* S2Sc2Se (Fdd2): HSE (remark: doubtful: it includes the strain energy of another functional's geometry) enthalpy of mixing ΔH_mix from the Fddd end members Sc2S3 and Sc2Se3 7.812 meV per atom
* As2C2HfTa3 (P3m1): r²SCAN heat of formation -0.83 eV atom⁻¹
* Ca2SeTe (P-6m2): PET-OMAD-S (machine-learned potential) min. optical phonon freq. at Γ (imag. as negative) 67.00 cm-1
* wurtzite BeS (P63mc), +1.5% biaxial strain in the (11-20) plane: SCAN0 volume per atom 14.6 A^3/atom
* Ba4Tl3InP4 (Cm): r²SCAN calculated direct gap Eg,dir 1.221 eV
* AsB2N (P-4m2): HSE lattice parameter along the a axis 2.971 Å, c lattice constant 4.267 Å, D_calc 4.872 g/cm3, average nearest-neighbor distance 1.772 Å, shortest bond length from N to its first coordination sphere 1.705 Å, largest N–ligand distance in the first coordination shell 1.705 Å
* ordered In0.5Ga0.5As0.75Sb0.25 (P3m1): PET-OMat-S (machine-learned potential) volume per atom 28.4 A^3/atom
* C5Nb2RuW2 (P3m1): HSE (remark: doubtful: it includes the strain energy of another functional's geometry) heat of formation -0.05 eV atom⁻¹
* AlCsSSe (Ama2), +0.5% axial strain in the [001] direction: r²SCAN largest Cs–ligand distance in the first coordination shell 4.364 Å, average transverse strain -0.129 %
* BeGe2MgP4 (I-4), -1.2% (001) biaxial strain: GGA-PBEsol (remark: without LO-TO splitting) highest Γ-point phonon frequency 549 cm-1
* N2O2Pt (R-3m): rev-vdW-DF2 min. optical phonon freq. at Γ (imag. as negative) 57.22 cm-1
* ordered In0.5Ga0.5As0.25Sb0.25P0.5 (Pm), P = 1 GPa: PET-OMAD-S (machine-learned potential) (remark: without LO-TO splitting) highest Γ-point phonon frequency 356 cm-1
* Al6Sc2Zr (P6/mmm): r²SCAN calculated energy band gap 0.00 eV
* 1T-TaS2 (P-3m1): r²SCAN+D3(BJ) min. optical phonon freq. at Γ (imag. as negative) 223.8 cm-1
* half-Heusler YPdSb (F-43m): r²SCAN+SOC volume per atom 23.7 A^3/atom
* As4Ga7Sb3 (R3m): DFT-LDA (remark: doubtful: it includes the strain energy of another functional's geometry) heat of formation -0.21 eV atom⁻¹
* Ga2SSeTe2Zn (P1), -1.6% (100) biaxial strain: r²SCAN lattice parameter along the a axis 5.825 Å, b 5.739 Å, c lattice constant 6.753 Å, D_calc 5.163 g/cm3, average nearest-neighbor distance 2.417 Å, shortest bond length from S to its first coordination sphere 2.304 Å
* ordered Zr0.5Ti1.5N (Imma), P = 2 GPa: GGA-PBEsol min. optical phonon freq. at Γ (imag. as negative) 68.22 cm-1
* AlNiTa (P-6m2): r²SCAN D_calc 10.32 g/cm3, average nearest-neighbor distance 2.533 Å, lattice parameter along the a axis 4.159 Å, c lattice constant 2.864 Å, average distance from the Al site to its 3 nearest neighbors 2.401 Å
* BaMgO6SrW (F-43m), P = 5 GPa: GGA-PBEsol (remark: without LO-TO splitting) highest Γ-point phonon frequency 861 cm-1
* ordered Sc0.5In0.25Al0.25N (Cmmm): DFT-LDA GH 153.6 GPa, modulus of elasticity (Hill average) 373.5 GPa, Hill-averaged Poisson ratio 0.216, longitudinal wave speed cL in a polycrystal 8.683 km s⁻¹, transverse elastic wave velocity in the polycrystal 5.229 km s⁻¹
* SrCdO2 (R-3m): SevenNet-l3i5 (machine-learned potential) min. optical phonon freq. at Γ (imag. as negative) 89.71 cm-1
* Rb2Na2SeTe (P4mm): GGA-PBEsol bulk elastic modulus 19 GPa
* Pd3Te2 (R32): r²SCAN 300 K lattice-scattering resistivity in the basal plane 17.94 μΩ-cm, phonon contribution to the c-axis resistivity at 300 K 18.24 μΩ-cm, EPC constant λ 0.203, average distance an electron travels between collisions at 300 K 13.14 nm
* AgAuTi4 (P4/mmm): GGA-PBEsol volume per atom 16.6 A^3/atom
* B2 YRh (Pm-3m): PET-OMAD-S (machine-learned potential) bulk elastic modulus 110 GPa
* Ni2CuAl (I4/mmm), +1% biaxial strain in the (001) plane, other dimensions held: HSE (remark: without LO-TO splitting) highest Γ-point phonon frequency 305 cm-1
* BeTe2Zn (R3m), +2.4% (0001) biaxial strain: mBEEF energy relative to the unstrained structure 11.99 meV per atom, average in-plane stress (tensile positive) 2.273 GPa
* Cu3Mg4Zn (P4/mmm): GGA-PBEsol N(E) within ~0.2 eV of EF 0.269 states/eV per atom
* GaMoZn2 (P4/mmm): GGA-PBEsol volume per atom 14.1 A^3/atom
* CdZn3Te4 (P3m1): PET-MAD-S 1.6 (machine-learned potential) volume per atom 30.1 A^3/atom
* Nb5VSn2 (P-4m2): r²SCAN+SOC heat of formation -0.18 eV atom⁻¹